Computed values

We ran ωB97M-V/SMD//B3LYP-D4 on the aqueous-phase reaction SiF3-OSiH3 + H2O (+ CH3COOH) breaking the Si-O bond (cluster model of SiO2) (1 M etchant, 3 more waters treated explicitly, associative channel) (remark: this method missed its lab check) and found that its electronic complexation energy (reactant complex minus separated reactants) is -32.2 kJ/mol, its electronic energy of adduct IM1 with respect to the separated reactants is -50.0 kJ/mol, its electronic energy of the second transition state (formation of the Si–O bond) with respect to the isolated reactants is -33.9 kJ/mol, its electronic energy of the adduct intermediate IM2 with respect to the separated reactants is -67.1 kJ/mol, its third transition-state electronic energy for 2 hydrogen transfers, referenced to infinitely separated reactants is -33.9 kJ/mol and its ΔE(IM3, adduct) relative to separated reactants is -53.0 kJ/mol.
We ran ωB97M-V/SMD//B3LYP-D4 on the breaking of the Al-O bond in a cluster model of Al2O3, Al(OH)2(H2O)-OAl(OH)2(H2O), on reaction with H3PO4 in the aqueous phase (with 3 extra explicit water molecules and 1 M etchant, route where the new group first attaches to the metal) (remark: this method missed its lab check; includes the metal's uptake of water; the metal may hold too few waters; forms with a further bridge, which can be much lower, were left out) and found that its electronic complexation energy (reactant complex minus separated reactants) is -141.0 kJ/mol, its electronic energy of the first saddle point (Al–O bond formation) measured from the separated reactants is -126.1 kJ/mol, its electronic energy of TS2 (Al-O bond cleavage) relative to the separated reactants is -103.5 kJ/mol and its electronic energy of the product complex relative to the isolated reactants is -150.1 kJ/mol.
We ran ωB97M-V/SMD//B3LYP-D4 on B–N bond breaking in the BN model cluster B(NH2)2–NHB(NH2)2 by OH⁻ in water (1 M etchant, 3 more waters treated explicitly, associative channel) (remark: this method missed its lab check) and found that its electronic complexation energy (reactant complex minus separated reactants) is -41.3 kJ/mol, its electronic energy of the first saddle point (B–O bond formation) measured from the separated reactants is 20.0 kJ/mol, its electronic energy of adduct IM1 with respect to the separated reactants is -21.7 kJ/mol, its electronic energy ΔE of the second TS (transfer of H) measured from the separated reactants is 6.8 kJ/mol, its electronic energy of the adduct intermediate IM2 with respect to the separated reactants is -16.8 kJ/mol and its third-step (B–N bond scission) transition-state electronic energy relative to the reactants at infinite separation is -1.8 kJ/mol.
We ran ωB97M-V/SMD//B3LYP-D4 on the aqueous HF + H3O⁺ etch step on an oxidized Sn nitride surface (cluster SnF3-NHSn(OH)3, Sn-N bond broken) (route starting with metal binding of the new group, in 1 M pre-associated etchant with 3 extra explicit solvent waters) (remark: this method missed its lab check; includes the metal's uptake of water; the metal may hold too few waters; forms with a further bridge, which can be much lower, were left out) and found that its electronic complexation energy (reactant complex minus separated reactants) is -280.1 kJ/mol, its electronic energy of the first transition state (Sn–F bond formation with 2 hydrogen transfers) with respect to the isolated reactants is -222.2 kJ/mol, its electronic energy of the intermediate (bond intact, new non-water ligand on the metal) relative to separated reactants is -312.7 kJ/mol, its electronic energy of TS2 (Sn-N bond cleavage and H transfer) relative to the separated reactants is -213.4 kJ/mol and its electronic energy of the product complex relative to the isolated reactants is -339.1 kJ/mol.
When the breaking of the Ge-Se bond in a cluster model of GeSe, GeH2(OH)-SeGeH3, on reaction with H3PO4 in the aqueous phase (direct mechanism with no adduct intermediate, 3 additional explicit waters, etchant concentration 1 mol/L) is calculated with ωB97M-V/SMD//B3LYP-D4 (remark: this method missed its lab check), the electronic complexation energy (reactant complex minus separated reactants) is -48.9 kJ/mol and the electronic energy of the product complex relative to the isolated reactants is -17.0 kJ/mol.
We ran ωB97M-V/SMD//B3LYP-D4 on OH⁻-mediated Si–Ge bond breaking with N(CH3)4⁺ participation in the SiGe model compound SiH(GeH3)(OH)-GeH3 in water (extra explicit H2O: 3, etchant: 1 mol/L, preassociated, mechanism: associative) (remark: this method missed its lab check) and found that its electronic complexation energy (reactant complex minus separated reactants) is -86.7 kJ/mol, its electronic energy of the first saddle point (Si–O bond formation) measured from the separated reactants is -32.5 kJ/mol, its electronic energy of adduct IM1 with respect to the separated reactants is -74.3 kJ/mol, its electronic energy of TS2 (Si-Ge bond cleavage) relative to the separated reactants is -73.7 kJ/mol, its electronic energy of the post-cleavage intermediate Int2 (new ligand on the central atom) relative to the separated-reactant asymptote is -101.7 kJ/mol and its electronic energy of the third saddle point (H transfer) relative to the separated-reactant limit is -74.5 kJ/mol.
We ran ωB97M-V/SMD//B3LYP-D4 on the aqueous cleavage of the Si-N bond of Si(NHSiH3)(NH2)2-NHSiH3 (a cluster model of silicon nitride) by the HO2⁻ anion with its O-O bond intact (1 M etchant, 3 more waters treated explicitly, associative channel) (remark: this method missed its lab check) and found that its electronic complexation energy (reactant complex minus separated reactants) is -42.1 kJ/mol, its electronic energy of the first saddle point (Si–O bond formation) measured from the separated reactants is -23.5 kJ/mol, its electronic energy of INT (adduct) relative to infinitely separated reactants is -43.7 kJ/mol, its electronic energy of TS2 (Si-N bond cleavage and H transfer) relative to the separated reactants is -9.3 kJ/mol and its electronic energy of the product complex relative to the isolated reactants is -91.8 kJ/mol.
When aqueous F⁻ attack on cluster-modeled low-k organosilicate (Si(CH3)(OH)2-OSiH3) with Si-O bond rupture (no extra explicit H2O, [etchant] = 1 M, associative mechanism) is calculated with ωB97M-V/SMD//B3LYP-D4 (remark: this method missed its lab check; with so few waters the separated reactants lie too high, so the etchant seems too reactive), the electronic complexation energy (reactant complex minus separated reactants) is -64.7 kJ/mol, the electronic energy of the first saddle point (Si–F bond formation) measured from the separated reactants is -42.1 kJ/mol, the electronic energy of INT (adduct) relative to infinitely separated reactants is -67.6 kJ/mol, the electronic energy of TS2 (Si-O bond cleavage) relative to the separated reactants is -35.5 kJ/mol and the electronic energy of the product complex relative to the isolated reactants is -53.0 kJ/mol.
We ran ωB97M-V/SMD//B3LYP-D4 on the aqueous-phase reaction of HF2⁻ with SiH(SiH3)2-SiH3 (Si cluster model) that breaks the Si-Si bond (1 M etchant, 2 more waters treated explicitly, associative channel) (remark: this method missed its lab check) and found that its electronic complexation energy (reactant complex minus separated reactants) is -16.8 kJ/mol, its electronic energy of the first saddle point (Si–F bond formation) measured from the separated reactants is 23.7 kJ/mol, its electronic energy of adduct IM1 with respect to the separated reactants is 14.2 kJ/mol, its electronic energy of TS2 (Si–Si bond cleavage) relative to separated reactants is 53.7 kJ/mol, its electronic energy of the post-cleavage intermediate Int2 (new ligand on the central atom) relative to the separated-reactant asymptote is 70.5 kJ/mol and its electronic energy of the third saddle point (H transfer) relative to the separated-reactant limit is 71.5 kJ/mol.
We ran ωB97M-V/SMD//B3LYP-D4 on the aqueous cleavage of the Hf-O bond of HfF3-OHf(OH)3 (a cluster model of HfO2) by H3PO4 (3 further explicit waters, etchant at 1 mol/L, a path on which the metal first binds the new group) (remark: this method missed its lab check; includes the metal's uptake of water; the metal may hold too few waters; forms with a further bridge, which can be much lower, were left out) and found that its electronic complexation energy (reactant complex minus separated reactants) is -194.5 kJ/mol, its electronic energy of the first saddle point (Hf–O bond formation) measured from the separated reactants is -197.9 kJ/mol, its electronic energy ΔE of intermediate 1 (bond unbroken, new ligand other than H₂O on the metal centre) with respect to the free reactants is -245.2 kJ/mol, its electronic energy ΔE of the second TS (transfer of H) measured from the separated reactants is -226.3 kJ/mol, its ΔE_elec (separated reactants → Int2, bond intact, new metal-bound group other than H2O) is -262.7 kJ/mol and its third-step (Hf–O bond scission) transition-state electronic energy relative to the reactants at infinite separation is -202.9 kJ/mol.
We ran ωB97M-V/SMD//B3LYP-D4 on the aqueous cleavage of the B-O bond of B(OH)F-OSi(OH)3 (a cluster model of borosilicate glass) by H2F3⁻ (3 further explicit waters, etchant at 1 mol/L, associative path) (remark: this method missed its lab check) and found that its electronic complexation energy (reactant complex minus separated reactants) is -62.2 kJ/mol, its electronic energy of the first transition state (B–F bond formation with 2 hydrogen transfers) with respect to the isolated reactants is -45.8 kJ/mol, its electronic energy of INT (adduct) relative to infinitely separated reactants is -105.9 kJ/mol and its electronic energy of the product complex relative to the isolated reactants is -99.9 kJ/mol.
When the reaction of H3O⁺(aq) with the GaN model cluster GaF2(H2O)-NHGa(OH)2(H2O) that hydrolyzes the Ga–N bond (hydrolysis in 1 M etchant with 3 extra explicit solvent waters) is calculated with ωB97M-V/SMD//B3LYP-D4 (remark: this method missed its lab check; includes the metal's uptake of water; the metal may hold too few waters; forms with a further bridge, which can be much lower, were left out), the electronic complexation energy (reactant complex minus separated reactants) is -117.4 kJ/mol, the electronic energy of the transition state relative to the separated reactants (Ga-N breaks and H transfer) is -35.3 kJ/mol and the electronic energy of the product complex relative to the isolated reactants is -136.7 kJ/mol.
We ran ωB97M-V/SMD//B3LYP-D4 on the aqueous oxidation of the Si-H bond of Si-H at a corner of a ten-atom cage cut from silicon and capped with H, as on a (111) face (a cluster model of silicon) by H2O2 with HCl (3 further explicit waters, etchant at 1 mol/L, its parts already together, one-step oxidation) (remark: this method missed its lab check) and found that its electronic complexation energy (reactant complex minus separated reactants) is -20.9 kJ/mol and its electronic energy of the product complex relative to the isolated reactants is -450.2 kJ/mol.
When the aqueous cleavage of the Si-O bond of Si(OH)2-O in the ring Si(OH)2O(SiH2O)3 (a cluster model of SiO2) by H3PO4 with H3O⁺ (3 further explicit waters, etchant at 1 mol/L, its parts already together, associative path) is calculated with ωB97M-V/SMD//B3LYP-D4 (remark: this method missed its lab check), the electronic complexation energy (reactant complex minus separated reactants) is -51.4 kJ/mol, the electronic energy ΔE of transition state 1 (hydrogen transfer and Si–O bond formation) referenced to the free reactants is -18.7 kJ/mol, the electronic energy of adduct IM1 with respect to the separated reactants is -33.0 kJ/mol, the electronic energy ΔE of the second TS (transfer of H) measured from the separated reactants is -17.3 kJ/mol, the electronic energy of the adduct intermediate IM2 with respect to the separated reactants is -25.0 kJ/mol and the electronic energy of the third transition state relative to the separated reactants, Si-O breaks and 2 H transfers is -4.8 kJ/mol.
We ran ωB97M-V/SMD//B3LYP-D4 on the aqueous cleavage of the Si-O bond of Si(OH)3-OSi(CH3)3 (a cluster model of a silylated oxide or low-k film) by acid hydrolysis with H3O⁺ (1 M etchant, 3 more waters treated explicitly, associative channel) (remark: this method missed its lab check; probably too high, as the hydronium must stay beside the bond) and found that its electronic complexation energy (reactant complex minus separated reactants) is -47.0 kJ/mol, its electronic energy of the first transition state (Si–O bond formation with 2 hydrogen transfers) with respect to the isolated reactants is 13.3 kJ/mol, its electronic energy of INT (adduct) relative to infinitely separated reactants is 3.7 kJ/mol, its electronic energy of TS2 (Si-O bond cleavage and H transfer) relative to the separated reactants is 19.3 kJ/mol and its electronic energy of the product complex relative to the isolated reactants is -25.4 kJ/mol.
When the aqueous cleavage of the Si-N bond of Si(NH2)2(OH)-NHSiH3 (a cluster model of silicon nitride) by F⁻ (no further explicit waters, etchant at 1 mol/L, associative path) is calculated with ωB97M-V/SMD//B3LYP-D4 (remark: this method missed its lab check; with so few waters the separated reactants lie too high, so the etchant seems too reactive), the electronic complexation energy (reactant complex minus separated reactants) is -48.5 kJ/mol, the electronic energy of the first saddle point (Si–F bond formation) measured from the separated reactants is -22.2 kJ/mol, the electronic energy of INT (adduct) relative to infinitely separated reactants is -62.7 kJ/mol, the electronic energy of TS2 (Si-N bond cleavage and H transfer) relative to the separated reactants is 22.4 kJ/mol and the electronic energy of the product complex relative to the isolated reactants is -62.1 kJ/mol.